DFT results

1. Al on the Si site of a Si dangling bond with back bonds to two C and one N, near the interface of nitrided SiO₂ on (112̄0) 4H-SiC, site 0.7 Å into 4H-SiC from slab interface 2: HSE06 (remark: one site in one model) net spin magnetic moment in charge state -1 1 μ_B, nearest-neighbor distance of the Al atom, to N, charge state -1 1.908 Å, partial charge of the aluminum atom from intrinsic atomic orbitals, charge state -1 0.52 e, highest Hirshfeld atomic spin density, on Al, q = -1 0.57 μ_B
2. monoclinic Al7BN8 (Cm, #8), potassium-for-aluminum substitution (KAl), ordered alloy, Wyckoff position 4b coordinated by 4 N atoms at 1.90 Å on average, using elemental reservoirs: r2SCAN with HSE06 band edges (remark: a lower state may be missing; not converged with the cell's size; not checked against measurements) energy of defect formation with the Fermi level at the gap centre 7.16 eV, equilibrium charge state for a mid-gap Fermi level -2 e